PBEsol on r2SCAN geometries run on MoSi2 (I4/mmm, No. 139), iridium diffusing interstitially (remark: not checked against measurements; may not be converged with the cell's size) finished: dissolution energy of Ir at the rate-limiting saddle point (reference: bulk iridium) = 7.70 eV
PBEsol on r2SCAN geometries run on TaN (P-62m), Ni migration by the interstitial mechanism (remark: not checked against measurements; may not be converged with the cell's size) finished: dissolution energy of Ni at the rate-limiting saddle point (reference: bulk nickel) = 7.30 eV
r2SCAN run on ZrB2 (P6/mmm, No. 191), magnesium diffusing interstitially (remark: not checked against measurements; may not be converged with the cell's size) finished: dissolution energy of Mg at the rate-limiting saddle point (reference: bulk magnesium) = 12.67 eV
optB86b-vdW on r2SCAN geometries run on HfB2 (P6/mmm, No. 191), vanadium diffusing interstitially (remark: not checked against measurements; may not be converged with the cell's size) finished: dissolution energy of V at the rate-limiting saddle point (reference: bulk vanadium) = 12.02 eV